We ran r2SCAN+U on ZnFeTi(PO<sub>4</sub>)<sub>3</sub> in R3c and found that its volume per atom is 12.0 A^3/atom.
When Ca<sub>2</sub>CoC in I-42d is calculated with r²SCAN, the volume per atom is 22.3 A^3/atom.
When the 193Ir Mössbauer parameters of Ba<sub>2</sub>IrZn<sub>3</sub>Sn<sub>4</sub> in P-4m2 is calculated with r²SCAN, the δ(Ir) relative to metallic Ir is -0.58 mm/s.
When Ag<sub>2</sub>Cd(CO<sub>3</sub>)<sub>2</sub> in R-3 is calculated with HSE, the calculated direct gap E<sub>g</sub>^dir is 3.62 eV and the bandgap calculated with spin–orbit coupling (SOC) is 3.06 eV.
We ran HSE on CsNiH<sub>3</sub> in P6<sub>3</sub>/mmc and found that its calculated energy gap is 2.99 eV.
When C<sub>14</sub>H<sub>20</sub>MnN<sub>2</sub>O<sub>14</sub> in P-1 is calculated with r2SCAN+U+rVV10, the magnetization M is 0.10 Bohr magnetons per atom.
When NbW<sub>3</sub> in Immm is calculated with r²SCAN, the K<sub>0</sub> is 281 GPa.
When LaVN<sub>3</sub> in P1 is calculated with r²SCAN, the electron density-of-states effective mass is 2.9 mₑ, the 300 K effective density of conduction-band states N<sub>C</sub> is 1.2e+20 per cm³, the energy offset of the second conduction band from the first is 0.11 eV, the effective mass of a hole (m*<sub>h</sub>) is 3.0 mₑ, the effective hole mass for density of states calculations is 4.7 mₑ and the valence band effective density of states N<sub>v</sub> at 300 K is 2.6e+20 per cm³.
When PuBr<sub>3</sub>Cl in Imma is calculated with r2SCAN+rVV10 shifted to the HSE06 gap, the RI at 589 nm (along a) is 2.16, the n<sub>b</sub>(589 nm) is 2.77 and the refractive index n<sub>c</sub> at 589 nm is 2.02.
We ran r²SCAN on Sr<sub>2</sub>CaPd in Pnma and found that its ΔH<sub>f</sub> is -0.37 eV/atom.
We ran r²SCAN on HoMn<sub>2</sub> in P6<sub>3</sub>/mmc and found that its orbital-resolved DOS at E<sub>F</sub> for Ho 5d (eV⁻¹ per Ho atom) is 0.75 and its orbital-resolved DOS at E<sub>F</sub> for Mn 3d (eV⁻¹ per Mn atom) is 0.52.
We ran r²SCAN on V<sub>4</sub>FeGaC<sub>2</sub> in P-6m2 and found that its mean atoms-in-molecules (AIM) charge on V is 1.17 e, its mean atoms-in-molecules (AIM) charge on Fe is -0.51 e, its mean atoms-in-molecules (AIM) charge on Ga is -0.63 e and its mean atoms-in-molecules (AIM) charge on C is -1.76 e.
We ran r²SCAN on Ti<sub>3</sub>Cu<sub>4</sub> in I4/mmm and found that its stiffness coefficient c<sub>11</sub> is 197 GPa, its stiffness coefficient c<sub>12</sub> is 136 GPa, its stiffness coefficient c<sub>13</sub> is 113 GPa, its stiffness coefficient c<sub>33</sub> is 227 GPa, its stiffness coefficient c<sub>44</sub> is 85.0 GPa and its stiffness coefficient c<sub>66</sub> is 125 GPa.
We ran r2SCAN+U shifted to the HSE06 gap on Ba2CrHfO6 in I4/mmm and found that its calculated absorption onset energy minus bandgap is 0.57 eV, its absorption threshold for vertical transitions at α = 10 μm⁻¹ is 3.30 eV, its 589 nm absorption coefficient due to k-conserving transitions is 0.063 per μm and its limiting efficiency of a 0.5-micrometre-thick solar cell based on the direct absorption spectrum is 11.9 %.
We ran r2SCAN+rVV10 on Np(PO<sub>4</sub>)F<sub>2</sub> in Pmmn and found that its electric field gradient (EFG) V<sub>zz</sub> at phosphorus nuclei is -2.17 ×10²¹ V/m², its electric field gradient asymmetry η at the phosphorus nucleus is 0.60, its electric field gradient (EFG) V<sub>zz</sub> at fluorine nuclei is 4.82 ×10²¹ V/m² and its electric field gradient asymmetry η at the fluorine nucleus is 0.44.
We ran r2SCAN+rVV10 on KLiAg2I4 in I222 and found that its electron density-of-states effective mass is 0.45 mₑ, its 300 K effective density of conduction-band states N<sub>C</sub> is 7.6e+18 per cm³, its energy offset of the second conduction band from the first is 1.94 eV, its effective mass of a hole (m*<sub>h</sub>) is 0.54 mₑ, its effective hole mass for density of states calculations is 0.55 mₑ and its valence band effective density of states N<sub>v</sub> at 300 K is 1e+19 per cm³.
We ran r2SCAN+rVV10 on C<sub>8</sub>H<sub>10</sub>Cd<sub>2</sub>N<sub>4</sub>O<sub>10</sub>S in P-1 and found that its ΔH<sub>f</sub> is -0.75 eV/atom.
We ran r²SCAN on TiPd<sub>3</sub>Pt<sub>4</sub> in I4/mmm and found that its G-modulus is 75.3 GPa, its tensile modulus is 203 GPa, its Poisson's ratio is 0.35, its crystal density is 15.8 g cm⁻³, its bulk modulus under hydrostatic loading is 227 GPa and its universal anisotropic index is 0.99.
When Sc2HfCo3 in P-3m1 is calculated with r²SCAN, the nearest-neighbour bond length d(Hf–Co) is 2.68 angstrom and the nearest-neighbour bond length d(Sc–Co) is 2.69 angstrom.
We ran r2SCAN+U on Bi3MnO6 in Cmc21 and found that its energy above the hull (EAH) is 75 meV per atom, its crystal density is 8.65 g cm⁻³ and its ΔE<sub>f</sub> with SOC is -1.326 eV/atom.
We ran r²SCAN on Zr2Pt2AlSb in I-42d and found that its 4d orbital population per Zr atom (occupied states) is 3.0, its centroid of the occupied Zr 4d PDOS (E<sub>VBM</sub> = 0) is -2.20 eV, its 5d orbital population per Pt atom (occupied states) is 8.9, its centroid of the occupied Pt 5d PDOS (E<sub>VBM</sub> = 0) is -3.87 eV, its 3p orbital population per Al atom (occupied states) is 2.4 and its centroid of the occupied Al 3p PDOS (E<sub>VBM</sub> = 0) is -2.05 eV.
We ran r²SCAN on the 151Eu Mössbauer parameters of Eu(SCN)<sub>2</sub> in C2/c and found that its Eu isomer shift relative to EuF<sub>3</sub> is -13.5 mm/s, its quadrupole coupling eQV_zz at the Eu site is 15.43 mm/s, its electric field gradient (EFG) V<sub>zz</sub> at europium nuclei is 12.3 ×10²¹ V/m² and its electric field gradient asymmetry η at the europium nucleus is 0.90.
We ran r2SCAN+rVV10 on TlBi<sub>2</sub>Cl<sub>7</sub> in P-1 and found that its energy offset between the first and second valence bands is 0.11 eV.
When Cs<sub>2</sub>KScAt<sub>6</sub> in Fm-3m is calculated with r2SCAN+rVV10, the volume per atom is 49.8 A^3/atom.